Crystal & System & Method & Remark & Uncorrected E$_{form}$ of the added H (reference H$_2$, 0 K) [eV] \\
\hline
wurtzite Al$_{0.67}$Sc$_{0.33}$N(0001) film sandwiched between two Pt(111) electrodes under short-circuit boundary conditions & 8 cation planes thick, ordered alloy with zigzag chains of the rarer cation, fcc Pt strained to fit the film, abrupt single-domain model, polarized from bottom to top, with one added H atom in the layer of cation plane 2 from the bottom, one per 55 Å², neutral cell & PBEsol on r²SCAN+rVV10 geometries & not checked against measurements & 0.17 \\